| Crystal | Space group | Case | Method | Remark | Thermodynamic transition level ε(+2/+1) relative to the valence band maximum at a hydrostatic volumetric strain of -1.5% [eV] | Thermodynamic transition level ε(+2/+1) relative to the valence band maximum at a hydrostatic volumetric strain of +1.5% [eV] | Charge transition level ε(+2/+1) relative to the VBM at -2% biaxial strain in the (001) plane, most favorable defect orientation [eV] | Charge transition level ε(+2/+1) relative to the VBM at +2% biaxial strain in the (001) plane, most favorable defect orientation [eV] | CTL (+2/+1) from the valence band edge at -1% strain, [110] uniaxial loading, most favourable orientation [eV] | CTL (+2/+1) from the valence band edge at +1% strain, [110] uniaxial loading, most favourable orientation [eV] |
|---|---|---|---|---|---|---|---|---|---|---|
| 3C-SiC | #216 | point defect C(i), most stable configuration of each charge state | HSE06 | not checked against measurements | 1.046 | 1.018 | 0.879 | 0.654 | 0.944 | 0.933 |